Simulation summary

formula & case & functional & remark & result \\
\hline
near-interface oxygen vacancy in a-Al$_{2}$O$_{3}$/a-InGaZn$_{4}$O$_{7}$ & d$_{int}$ = 2.2 Å (in a-InGaZn$_{4}$O$_{7}$, from interface #1) & HSE & one site in one model; a metastable level; the glass itself may hold the carrier; this method missed its lab check & +1/0 trap level above the valence band edge of amorphous InGaZn$_{4}$O$_{7}$ 1.64 eV \\
interstitial H near the a-HfO$_{2}$/a-InGaZn$_{4}$O$_{7}$ interface & 1.1 Å deep in the amorphous InGaZn$_{4}$O$_{7}$ measured from interface #1, number of bonds: 1 to O for charge +1 e, 1 to Hf and 1 to Zn for charge -1 e & HSE & one site in one model; one charge is only metastable; the glass itself may hold the carrier; this method missed its lab check & +1/-1 trap level above the valence band edge of amorphous InGaZn$_{4}$O$_{7}$ 3.26 eV; CTL (+1/-1) depth below the a-InGaZn$_{4}$O$_{7}$ CBM -0.79 eV; +1/-1 trap level above the valence band edge of amorphous HfO$_{2}$ 2.96 eV; CTL (+1/-1) depth below the a-HfO$_{2}$ CBM 2.59 eV \\